First-principles data

| formula | system | functional | remark | result |
|---|---|---|---|---|
| unsupported (001) nanosheet comprising 6 cationic layers of m-Hf₀.₅Zr₀.₅O₂ (P21/c) | Hf and Zr in alternate planes, with 2 NH3 taken up on each face per 27 Å² cell | r2SCAN+rVV10 | not checked against measurements; the lowest empty level may be a vacuum state; sensitive to the arrangement of H; the k-mesh can miss a band edge | χ (face with higher E_vac) 0.75 eV; electron affinity E_ea of the termination with the lower vacuum energy 0.57 eV; calculated energy band gap (counting any surface states) 3.66 eV |
| unsupported (001) nanosheet comprising 6 cationic layers of t-ZrO₂ (P42/nmc) | indexed on a 3.6 × 3.6 × 5.2 Å cell, at -1.5% biaxial strain, bare | one-shot HSE06 on r2SCAN+rVV10 orbitals and geometries | not checked against measurements; the k-mesh can miss a band edge | depth of the bulk conduction band minimum below the mean vacuum level of the two faces 2.94 eV |
| unsupported (201) nanosheet comprising 7 cationic layers of antipolar Pbca-HfO₂ | indexed on a 10.0 × 5.2 × 5.0 Å cell, bare | one-shot HSE06 on r2SCAN+rVV10 orbitals and geometries | not checked against measurements; the k-mesh can miss a band edge | depth of the bulk conduction band minimum below the mean vacuum level of the two faces 1.12 eV |